Calculated properties

| Crystal | Space group | Case | Functional | Result |
|---|---|---|---|---|
| Cs2TlMnCl6 | Fm-3m | neutral Mn vacancy, supercell of 40 atoms | HSE | D(E) averaged from about 0.4 eV below to about 0.4 eV above E_F 0.002 states/eV per atom; M_tot per cell 15 μB; largest single-site spin moment (m_max) 4.497 μB |
| YPd9In2 | P4/mmm | neutral In vacancy, supercell of 24 atoms | HSE | D(E) averaged from about 0.4 eV below to about 0.4 eV above E_F 0.586 states/eV per atom |
| LaRhP | I41md | Ba substituting for La, 1 in 10 | BEEF-vdW | D(E) averaged from about 0.4 eV below to about 0.4 eV above E_F 0.593 states/eV per atom |
| La2Ru5Si4 | Fmmm | - | r²SCAN+SOC | D(E) averaged from about 0.4 eV below to about 0.4 eV above E_F 0.317 states/eV per atom |
| Ga4AlPSb4 | Cm | - | r²SCAN | D(E) averaged from about 0.4 eV below to about 0.4 eV above E_F 0.042 states/eV per atom |
| LaSc3Al8 | Cm | - | HSE03+SOC | D(E) averaged from about 0.4 eV below to about 0.4 eV above E_F 0.483 states/eV per atom |
| Hf5Si3 | P63/mcm | - | WC | D(E) averaged from about 0.4 eV below to about 0.4 eV above E_F 0.469 states/eV per atom |
| Co9Ag7 | P3m1 | Ni substituting for Co (site 8 of 9), 11.1% Ni | GGA-PBEsol | D(E) averaged from about 0.4 eV below to about 0.4 eV above E_F 0.837 states/eV per atom; spin polarization near the Fermi level -59.52 %; M_tot per cell 14.28 μB; largest single-site spin moment (m_max) 1.807 μB |
| MgAg3 | C2/m | neutral Mg-on-Ag antisite (site 3 of 3), 32-atom cell | GGA-PBEsol | D(E) averaged from about 0.4 eV below to about 0.4 eV above E_F 0.268 states/eV per atom |
| ScZrSnC | P-6m2 | neutral Sn self-interstitial, supercell of 32 atoms | revTPSS | D(E) averaged from about 0.4 eV below to about 0.4 eV above E_F 0.353 states/eV per atom |
| Y3Pt2Zn9 | C2/m | neutral Zn vacancy (9-fold site), supercell of 28 atoms | HSE | D(E) averaged from about 0.4 eV below to about 0.4 eV above E_F 0.415 states/eV per atom |
| Ru5Rh3Co4 | P3m1 | - | GGA-PBEsol | D(E) averaged from about 0.4 eV below to about 0.4 eV above E_F 1.075 states/eV per atom; spin polarization near the Fermi level -9.40 %; largest single-site spin moment (m_max) 1.700 μB |
| Ti5Sn3 | P63/mcm | K substituting for Ti (15-fold site), 1 in 20 | LDA | D(E) averaged from about 0.4 eV below to about 0.4 eV above E_F 0.967 states/eV per atom |
| Sc2PAs | R-3m | Sb at the P position, 1 out of 13 | GGA-PBEsol | D(E) averaged from about 0.4 eV below to about 0.4 eV above E_F 0.167 states/eV per atom |
| SrPt3Si2 | P6/mmm | - | GGA-PBEsol | D(E) averaged from about 0.4 eV below to about 0.4 eV above E_F 0.459 states/eV per atom; arithmetic mean of the Voigt and Reuss shear moduli 56.39 GPa; Hill-averaged Young's modulus 151.3 GPa; elastic stiffness c11 202.7 GPa; elastic stiffness c12 113.5 GPa; elastic stiffness c13 129.9 GPa |
| Ca4In3 | R-3 | neutral Ca vacancy (next to 2 Ca and 6 In), 28-atom cell | HSE | D(E) averaged from about 0.4 eV below to about 0.4 eV above E_F 0.426 states/eV per atom |
| Ta3W5C3N5 | Pm | neutral N vacancy (site 1 of 5), supercell of 32 atoms | HSE | D(E) averaged from about 0.4 eV below to about 0.4 eV above E_F 0.332 states/eV per atom |
| Sc7Ge2Te2 | Imm2 | neutral antisite Te on the Ge sublattice, supercell of 33 atoms | GGA-PBEsol | D(E) averaged from about 0.4 eV below to about 0.4 eV above E_F 1.026 states/eV per atom |
| Sc4HfRu | P4/mmm | Y at the Sc position (13-fold site), 1 out of 16 | GAM | D(E) averaged from about 0.4 eV below to about 0.4 eV above E_F 1.077 states/eV per atom |
| Hf4GaAsN2 | P-6m2 | neutral antisite Ga on the Hf sublattice (site 2 of 2), supercell of 32 atoms | r²SCAN | D(E) averaged from about 0.4 eV below to about 0.4 eV above E_F 0.310 states/eV per atom |
| VPt6Pd | P4/mmm | neutral Pt vacancy (next to 8 Pt and 4 V), supercell of 32 atoms | GGA-PBEsol | D(E) averaged from about 0.4 eV below to about 0.4 eV above E_F 1.029 states/eV per atom |
| WTi5C4Si2 | P3m1 | neutral Ti vacancy (site 5 of 5), supercell of 48 atoms | AM05 | D(E) averaged from about 0.4 eV below to about 0.4 eV above E_F 0.329 states/eV per atom |
| AuIn2 | Fm-3m | Ti at the In position, dopant: Ti, 6.25% | GGA-PBEsol | D(E) averaged from about 0.4 eV below to about 0.4 eV above E_F 0.413 states/eV per atom |
| GeSi7C2 | Cm | - | GFN1-xTB (tight binding) | D(E) averaged from about 0.4 eV below to about 0.4 eV above E_F 0.090 states/eV per atom |